First-principles data

- Ir in Fm-3m, O-S pair (O off-centre on a vacant Ir site and S off-centre on a vacant Ir site), 108-site supercell, 2.73 Å apart, on lattice sites 2.72 Å apart, sharing no host neighbours, O beside 3 Ir, S beside 3 Ir: r2SCAN d_min(S-Ir) 2.28 Å, S off-site displacement 0.67 Å